DFT results

When Co3NiCu3 [R3m] is calculated with MACE-MPA-0 (machine-learned potential), the volume is 11.3 Å³/atom. We ran r²SCAN on Ca2RhN2(001) surface [I4/mmm] (12.2 Å film) and found that its density of states within about 0.2 eV of the Fermi level is 0.723 states/eV per atom.